Simulation summary

| Crystal | System | Method | Remark | E_a for desorption of the gaseous product (Arrhenius, 250 °C) [eV] | 250 °C desorption rate constant of the gaseous product, as log10(k/s⁻¹) |
|---|---|---|---|---|---|
| amorphous MoO3 with 4.1 × 10¹⁴ OH/cm² (model of Mo native oxide) | reaction O-H* + Hf(NMe2)4 → O-Hf(NMe2)3* + HNMe2 (Hf(NMe2)4 = tetrakis(dimethylamido)hafnium) at a full inhibitor layer of aniline (bound by aniline + OH* → C6H6N* + H2O; 2.7 per nm²), less one molecule per cell,, 1.46 nm² cell, gas at 10 Pa | transition-state theory on HSE06-D3(BJ)//r²SCAN+rVV10 | not checked against measurements; one patch of a glass that a learned potential made; with estimated vibrations | 1.08 | 8.4 |